formula  symmetry  system  functional  result
Sc4SiGeTe2  P2/m, No. 10  -  HSE06  density of states within about 0.2 eV of the Fermi level 0.098 states/eV per atom
Mo4Ir2PtAg  Pmm2, No. 25  +2.25% biaxial strain in the (001) plane, other dimensions held  optB88-vdW  density of states within about 0.2 eV of the Fermi level 0.627 states/eV per atom
YAl  Cmcm, No. 63  -  rev-vdW-DF2  density of states within about 0.2 eV of the Fermi level 1.182 states/eV per atom; mean Fermi velocity 2.681 10⁵ m/s
Ga4N2AsSb  Pmm2, No. 25  -  PBEsol  density of states within about 0.2 eV of the Fermi level 0.186 states/eV per atom
Rh3Ni5  I-4m2, No. 119  -  LDA  density of states within about 0.2 eV of the Fermi level 1.847 states/eV per atom; spin polarisation near the Fermi level -17.94 %; largest spin moment on one atom 0.486 μB
Pb2ZnSnTe4  R3m, No. 160  -  PBEsol  density of states within about 0.2 eV of the Fermi level 0.134 states/eV per atom
Ba2In7Sn  P-4m2, No. 115  -  PBEsol+D3(BJ)  density of states within about 0.2 eV of the Fermi level 0.303 states/eV per atom
ThSi2-type YSi2  I41/amd  +3.6% biaxial strain in the (001) plane  r2SCAN  density of states within about 0.2 eV of the Fermi level 0.435 states/eV per atom; mean in-plane stress, positive in tension 0.282 GPa
GePb8C  R3m, No. 160  -  PBEsol  density of states within about 0.2 eV of the Fermi level 0.389 states/eV per atom
Ti3CrCN  Amm2, No. 38  -  PBEsol  density of states within about 0.2 eV of the Fermi level 0.542 states/eV per atom; spin polarisation near the Fermi level -7.74 %; largest spin moment on one atom 0.402 μB
TiMo3  R-3m, No. 166  -1.5% biaxial strain in the (11-20) plane  optB88-vdW  density of states within about 0.2 eV of the Fermi level 0.799 states/eV per atom; mean Fermi velocity 5.458 10⁵ m/s
TaPCl  Cm  -1% biaxial strain in the (001) plane  r²SCAN+D3(BJ)  density of states within about 0.2 eV of the Fermi level 0.291 states/eV per atom; energy relative to the unstrained cell 1.994 meV/atom; mean in-plane stress, positive in tension -1.465 GPa